First-principles data

perovskite BaZrS3 (Pnma); r2SCAN+rVV10; formation energy: -2.16 eV atom⁻¹
MoNb2O8 (P1), antisite Mo on the Nb sublattice (Mo(Nb)), Wyckoff position 1a (0, 0, 0); r2SCAN with HSE06 band edges (remark: further charges may be stable; Its formation energy is below zero at every Fermi level, so either the crystal takes up this defect in bulk, or a competing phase that would limit it isn't listed); ε(+/0) − Ev: 2.51 eV; Ec − ε(+/0): 0.79 eV
In2CaAs2 (10-11) surface (R-3m), terminated by In over As, from the bulk band edges; HSE06; IP: 3.64 eV
CdSb2 (100) surface (I4_122), terminated by 2 Sb over Sb, from the bulk band edges; r2SCAN+rVV10; CBM depth below vacuum: 4.86 eV
In5Th3 (110) surface (Cmcm), terminated by In over In and 2 Th; r²SCAN; E_surf: 1.20 J m⁻²
CoP2 (P21/c), S on P's site, site 4e at 0.34 0.63 0.13, in the growth that favours it most; r2SCAN with HSE06 band edges; energy of defect formation with the Fermi level at the gap centre: 0.18 eV
karrooite (MgTi2O5) (Cmcm), interstitial H; r2SCAN with HSE06 band edges (remark: further charges may be stable); ε(+/0) − Ev: 3.85 eV; Ec − ε(+/0): 0.63 eV
CuYCaSe2S (010) surface (Cmcm), terminated by Ca over 2 Se, from the bulk band edges; r²SCAN; IP: 3.58 eV